Computed values

We ran harmonic transition-state theory on RPBE//rev-vdW-DF2 on the elementary step CH3C(C)CH2* + * → CH3C(C)CH* + H* on Ru(10-11) and found that its lg(k_fwd/s⁻¹) at 200 °C is 11.2, its lg(k_fwd/s⁻¹) at 300 °C is 11.6, its lg(k_fwd/s⁻¹) at 400 °C is 11.9 and its 300 °C reverse rate constant per site at unit coverages, log10(k/s⁻¹) is 6.0.
When an isolated slab with 4 metal-atom layers built from bulk antipolar Pbca Hf0.5Zr0.5O2 in the (010) orientation (indexed on a 10.0 × 5.2 × 5.1 Å cell, Hf and Zr in alternate planes, bare) is calculated with r2SCAN+rVV10 (remark: this method missed its lab check), the interlayer relaxation between cation layers 1 and 2 relative to the bulk (numbered from the surface, averaged over both faces) is -4.5 % and the interlayer relaxation between cation layers 2 and 3 relative to the bulk (numbered from the surface, averaged over both faces) is 1.1 %.
When the gas-phase dissociation SnCl2(thf)⁻ (in loosely held pieces) → SnCl(thf)⁻ (as loosely held pieces) + Cl (thf: tetrahydrofuran) is calculated with ωB97M-V//ωB97X-D3(BJ) (remark: not checked against measurements), the 0 K dissociation energy is 4.23 eV.
We ran r2SCAN+rVV10//rev-vdW-DF2 on solid Al(C14H26N3)(Me)2 (C14H26N3 has SMILES CC(C)(C)NCc1ccc(CNC(C)(C)C)[n-]1) (molecular crystal, space group P-1, 2 formula units per primitive cell) (remark: the same calculation in rev-vdW-DF2 missed its lab check on differences between like compounds) and found that its sublimation energy excluding zero-point and thermal contributions is 141.2 kJ mol⁻¹ and its sublimation enthalpy at 298 K, estimated as the static lattice energy magnitude minus 2RT is 136.2 kJ mol⁻¹.
We ran ωB97M-V//ωB97X-D3(BJ) on gas-phase fragmentation of the CH2Cl⁻ anion to CH2⁻ and atomic chlorine (remark: not checked against measurements) and found that its 0 K dissociation energy is 4.11 eV.
We ran binary-encounter-Bethe (BEB) theory on Hartree-Fock orbitals with an ωB97M-V threshold on gaseous HfCl4(thf) (name: tetrachloro(tetrahydrofuran)hafnium) (remark: not checked against measurements; Hartree-Fock's electronic state may differ from DFT's) and found that its total electron ionization cross section at 12 eV is 0.301 Å², its total electron ionization cross section at 15 eV is 2.61 Å², its total electron ionization cross section at 20 eV is 8.59 Å², its total electron ionization cross section at 30 eV is 17.1 Å², its total electron ionization cross section at 50 eV is 24.4 Å² and its total electron ionization cross section at 70 eV is 26.1 Å².
We ran r2SCAN+rVV10 on the band of the symmetric Si-H stretch of SiH2 bonded to Ge and Si (one mode per cell) at the reacting site before the step SiH2* → SiH* + H* (bridging neighbouring atoms of two dimers in one row (Si and Ge)) on otherwise unpassivated Si(001)-2×1 surface (2.4 nm² cell) (remark: not checked against measurements; this method's intensities are noisy on Si and Ge, and weak ones by twofold or more) and found that its out-of-plane IR intensity per cell is 30 km/mol.
We ran r2SCAN+rVV10 on hydroxylated α-Al2O3(0001) (15.3 nm⁻² bridging OH) with 10.2 nm⁻² of the OH exchanged for Br (1.37 nm² cell) (remark: a rebuilt layer, which a real surface needn't reach) and found that its HOMO level of the slab's upper half relative to vacuum is -7.47 eV and its CBM of the slab's upper half vs. vacuum is -2.87 eV.
We ran r²SCAN on the point defect C_i in zinc blende SiGe (an ordered alloy, charge -1, Cs symmetry, local vibrational mode: the 3rd highest of 3, mostly of atoms other than the defect's C) and found that its kinetic energy fraction of the mode localized on a Si neighbor at 1.77 Å from the defect C is 0.47, its kinetic energy fraction of the mode localized on a Si neighbor at 1.78 Å from the defect C is 0.38, its kinetic energy fraction of the mode localized on a Ge neighbor at 1.87 Å from the defect C is 0.07 and its fraction of the mode's kinetic energy localized on the defect's C atom is 0.03.
We ran B2GP-PLYP-D3(BJ)//ωB97X-D3(BJ) on the gas-phase dissociation SeO2Br → SeO2 + Br (remark: not checked against measurements) and found that its ΔE_diss(0 K) is 0.04 eV.
When Ba-substituted perovskite SrTiO3 (3 Ba on Sr sites per 4 formula units) (lowest arrangement found, (001) film at -3% biaxial strain, space group P4mm, pseudocubic axes a ≤ b) is calculated with GGA-PBEsol (remark: not checked against measurements; for one orientation of the dopants; omits the quantum motion that keeps real SrTiO3 non-polar; includes local shifts around the defects), the average polar displacement of Ti along a is 0.000 Å, the mean Ti polar displacement ⟨u_b⟩ is 0.000 Å and the average polar shift of Ti in the c direction is 0.229 Å.
We ran scalar-relativistic r2SCAN on an isolated pair of neutral Ti and Sb atoms (lowest electronic state found, relative to the separate atoms) (remark: not checked against measurements; r2SCAN's free Ti atom has a configuration that isn't the lowest in CCSD(T)) and found that its interatomic potential energy U(r) at r = 1.6 Å is 13.76 eV, its interatomic potential energy U(r) at r = 1.8 Å is 4.846 eV, its interatomic potential energy U(r) at r = 2 Å is 0.608 eV, its interatomic potential energy U(r) at r = 2.2 Å is -1.279 eV and its interatomic potential energy U(r) at r = 2.4 Å is -1.939 eV.
When a pair of neutral Ge and Mo atoms in vacuum (lowest electronic state found, spin-unrestricted) is calculated with scalar-relativistic r2SCAN, the expectation value of the total spin-squared operator S² at r = 0.7 Å is 0.00, the expectation value of the total spin-squared operator S² at r = 0.8 Å is 0.00, the expectation value of the total spin-squared operator S² at r = 0.9 Å is 0.00, the expectation value of the total spin-squared operator S² at r = 1 Å is 0.00, the expectation value of the total spin-squared operator S² at r = 1.1 Å is 0.00 and the expectation value of the total spin-squared operator S² at r = 1.2 Å is 2.01.
We ran r2SCAN+rVV10 on an antiparallel bilayer of PtS2 in AbC AcB stacking (under a vertical pressure of 1 GPa, sites lettered from the bottom, anions in capitals) (remark: not checked against measurements) and found that its valence band maximum with respect to the top-side vacuum level, at 0.25 of the Γ→K distance is -6.015 eV, its layer-resolved VBM weight (layer 1, numbered bottom to top) is 55 %, its layer-resolved VBM weight (layer 2, numbered bottom to top) is 45 %, its CBM with respect to the top-surface vacuum level (at 0.50 of the distance from Γ to M) is -4.746 eV, its share of the CBM partial charge density in layer 1 from the bottom is 41 % and its share of the CBM partial charge density in layer 2 from the bottom is 59 %.
When the point defect V_Si in RhSi (rhodium silicide) (P213, #198) is calculated with r2SCAN + dilute-defect thermodynamics (remark: this method missed its lab check on diffusion in compounds), the apparent defect formation energy at 300 °C, stoichiometric composition is 1.14 eV, the effective defect formation energy E_f,eff from the local Arrhenius slope of concentration at 300 °C, off-stoichiometric with 0.2 at.% excess Rh is 0.06 eV and the effective defect formation energy E_f,eff from the local Arrhenius slope of concentration at 300 °C, off-stoichiometric with 0.2 at.% excess Si is 2.27 eV.
When the Σ29 (520)[001] symmetric tilt grain boundary in CsCl-type RhAl is calculated with r²SCAN, the largest interstitial site radius, taken to the nearest atomic centre rather than the atom's surface is 2.22 Å.
We ran r2SCAN+rVV10 on the reaction AlMe2(OiPr) → AlMe(OiPr)* + Me* (AlMe2(OiPr) = isopropoxodimethylaluminium) at a full inhibitor layer of acetic acid (bound by AcOH → C2H3O2* + ½ H2; 7.4 per nm²) on bare W(110) surface (1.48 nm² cell) (remark: not checked against measurements; from a constrained structure, not a true saddle; the inhibitors move aside, over an unknown barrier) and found that its TS energy relative to separated reactants is 5.26 eV, its activation barrier relative to the adsorbed state is 6.76 eV and its increase in TS energy caused by the inhibitor, relative to the uninhibited surface, each at its best site is 8.24 eV.
We ran r²SCAN on the hcp Ru(0001) / C11b MoSi2(110) junction (listed from the bottom up, matched at 3:1 surface cells, strained by up to 1.9%, close-packed rows parallel) (remark: this method missed its lab check; an idealized interface) and found that its W_a for MoSi2 over Ru is 4.73 J m⁻².
When electron-impact ion-pair formation from gas-phase SnClI3 giving SnClI2⁺ and I⁻ is calculated with PBE0-D3(BJ)//ωB97X-D3(BJ) (remark: not checked against measurements), the thermochemical threshold at 0 K is 7.31 eV.
When the reaction O-HfBr3* + H2O + H2O → O-HfBr2(OH)* + HBr + H2O (co-reactant's ligand exchange; following O-H* + HfBr4 → O-HfBr3* + HBr; the grafted Hf is bonded to one O and one OH of the surface) on silanol-terminated SiO2(101) in the α-cristobalite structure, α_OH = 4.9 OH/nm² (single silanols only) (1.63 nm² cell) is calculated with HSE06-D3(BJ)//r2SCAN+rVV10 (remark: r2SCAN+rVV10 missed its lab check on barriers; a lower path may exist; the products lie above the transition state; the saddle covers only part of the step), the E_a from the adsorbed state is 1.25 eV, the transition state energy with respect to the isolated reactants is -0.50 eV and the overall activation energy, largest rise from any state to a later one, with desorption included is 2.07 eV.
When the gas-phase protolysis TiI4 + H2O2 → Ti(OOH)I3 + HI is calculated with ωB97X-D3(BJ), the r(Ti–O) for the bond formed in the first product is 1.83 Å, the Mayer's bond order for the new titanium-oxygen bond in the first-listed product is 1.39, the Hirshfeld charge of Ti in the first product is 0.27 e, the H-I distance (new bond, second product) is 1.61 Å and the Mayer bond order of the new H-I bond in the second product is 0.99.
We ran HSE06 on r2SCAN geometries on a Ga atom (bonded to 4 O; 3.71 Å from the defect) at interstitial H (charge -1; as a hydroxyl; nearest metals Zn at 2.4 Å, Ga at 2.4 Å, Ga at 2.5 Å, In at 2.7 Å and Zn at 2.7 Å) in melt-quenched amorphous InGaZnO4 (quench rate 270 K/ps) (remark: such values missed their lab check; a learned potential made the glass; the structure isn't a minimum in HSE06; it may ionize in a larger cell; metals trap two of the electrons, and in HSE06 such forms are almost never as stable as charge +1) and found that its C_Q(⁷¹Ga) is -14.5 MHz.
We ran r²SCAN on an As DB [one Al, one Ga, one In back-bonded] near the Al2O3/As-terminated In0.5Ga0.5As(001) interface (0.8 Å into the In0.5Ga0.5As from interface 2, the lower As-terminated (001) face of In0.5Ga0.5As against Al2O3) (remark: one site in one model; a metastable level in HSE06; the carrier is trapped on other atoms nearby; the same calculation in HSE06 failed its lab check on Si and SiC) and found that its 0/-1 CTL relative to the In0.5Ga0.5As VBM is 0.06 eV.
When the dissociative (e,2e) reaction of gas-phase BBr3(CO) leading to neutral BBr2(CO) and the Br⁺ ion is calculated with ωB97M-V//ωB97X-D3(BJ) (remark: not checked against measurements), the thermochemical threshold at 0 K is 14.37 eV.
When the gas-phase reaction SeCl → Se + Cl is calculated with a collision-limit estimate on PBE0-D3(BJ) (remark: not checked against measurements), the upper limit of log10 k∞ (k∞ in s⁻¹) at 200 °C is -15.3, the upper limit of log10 k∞ (k∞ in s⁻¹) at 300 °C is -10.0 and the upper limit of log10 k∞ (k∞ in s⁻¹) at 400 °C is -6.3.
We ran ωB97M-V/SMD//B3LYP-D4 on the intermediate in the aqueous cleavage of the Ge-Cl bond of Ge(OH)3-Cl by F⁻ (3 further explicit waters, etchant at 1 mol/L, associative path; at this point: adduct) and found that its Ge–Cl(leaving group) Wiberg bond index is 0.54, its IAO charge on the central Ge atom is 1.66 e, its leaving Cl atom charge (IAO) is -0.56 e and its Wiberg bond index of the newly formed Ge–F bond is 0.48.
When Mn on Al's site in zinc-blende AlAs (F-43m) is calculated with HSE (remark: this method missed its lab check on levels), the spectral width of the emission at room temperature (e⁻ capture, initial q = 0) is 0.24 eV.
When the band of the Hf-Cl stretch of Cl bonded to Hf (mixed with the skeletal bend at Hf bonded to three Cl and three O; skeletal bend at Hf bonded to Cl and six O; one mode per cell) at the reacting site before the step O-HfCl3* + H2O → O-HfCl2(OH)* + HCl (earlier: HfCl4 binds at O-H and loses Cl as HCl) on (-111) facet of monoclinic HfO2 hydroxylated to 2.3 terminal and 2.3 bridging OH sites per nm² (1.3 nm² cell) is calculated with rev-vdW-DF2 (remark: such values missed their lab check in r2SCAN+rVV10; less sure, as it couples to atoms that were held), the harmonic vibrational frequency is 349 cm-1.
When substitutional Ru (Ni site) at the (110) twin boundary of NiSi in the MnP structure (1.47 solute atoms per nm²) is calculated with PBEsol + Landauer transport (remark: the same calculation in r2SCAN missed its lab check on pure metals' clean boundaries; may not be converged), the Δγ_GB (specific resistance change from the clean GB) is 0.25 fΩ m², the resistance–area product (RA) is 1.40 fΩ m², the average electron reflection coefficient is 46.3 % and the Landauer conductance per unit area is 0.3314 ×10¹⁵ S/m².
We ran DD-r2SCAN + one-dimensional multiphonon theory with HSE06 coupling on the point defect Sb_N in β-silicon nitride (on the N site with 3 Si neighbours at a mean 1.74 Å, net spin 1 μB at charge -3 and 0 μB at charge -4) (remark: it has rearranged away from the named sites; one charge is never the lowest (negative U); an unsure charge correction; the repulsion is overstated; such values missed their lab check badly, and real capture can be far faster) and found that its σ_n(T = 300 K) for direct multiphonon capture of an electron at a defect of charge -3 is 1.2e-21 cm².
We ran scalar-relativistic CCSD(T) on a pair of neutral Be and Y atoms in vacuum (lowest electronic state found, spin-unrestricted) (remark: less sure, as one determinant describes the pair poorly; unlike r2SCAN's) and found that its twice the total spin projection (2S_z) at 1.8 Å is 3.
We ran ωB97M-V//PBE0-D3(BJ) on the gas-phase reaction Ru(CH2CHCHCH2)(PhEt) → Ru(PhEt) + CH2CHCHCH2 (PhEt: ethylbenzene) (remark: not checked against measurements; unsure, as CCSD(T) disagrees) and found that its ΔH_298K of reaction is 338.8 kJ mol⁻¹.